Computed values

With r2SCAN, we obtain for O diffusion along the Σ27 (115)[1-10] symmetric tilt grain boundary in fcc Cu (remark: this method missed its lab check) a substitutional oxygen energy relative to the most stable oxygen state there of 0.52 eV and an excess energy of O on an interstitial site over the most favorable O configuration there of 0.00 eV.